Simulation summary

At the r2SCANh level, Ti₄SnO₁₀ (space group P1̄, No. 2) shows a formation energy per atom of -3.04 eV per atom.